DFT results

an antiparallel bilayer of PtSe2 sliding from AbC AcB to AbC BaC stacking, under a vertical pressure of 2 GPa, sites lettered from the bottom, anions in capitals by r²SCAN+rVV10 (remark: not checked against measurements) -> a (fixed at the monolayer value) 3.687 Å, shift in the vacuum electrostatic potential step, Δ(V_above − V_below) -224.4 mV, switchable vertical polarization in 2D (half the absolute difference in areal dipole density between the two states) 0.993 pC/m, energy barrier to lateral sliding of the layers 44.47 meV per unit cell, sliding energy barrier per unit area 3.777 meV/Å^2, peak shear stress between the layers 890 MPa
amorphous InGaZnO4 (cooled at 3 K/ps), O atom (bonded to 2 In and 2 Zn at 2.04 to 2.22 Å), defect-free, quenched sample 3 by r²SCAN (remark: such values missed their lab check; a learned potential made the glass; the sign means little, as η is near 1) -> ¹⁷O quadrupolar coupling constant C_Q -1.66 MHz, EFG asymmetry parameter η 0.95
gas-phase ion-pair formation e⁻ + AlH3(NCMe) → AlH3⁻ + MeCN⁺ + e⁻, NCMe: acetonitrile by PBE0-D3(BJ)//ωB97X-D3(BJ) (remark: not checked against measurements) -> thermodynamic threshold energy at 0 K 12.21 eV
reaction TiCl4* + SiH3* → TiCl3* + SiH3Cl* on Si-terminated TiSi(210) (axes b < c < a) by r²SCAN+rVV10//rev-vdW-DF2 (remark: this method puts whole depositions too far uphill) -> reaction energy relative to isolated adsorbed species, without coadsorbate interactions 0.08 eV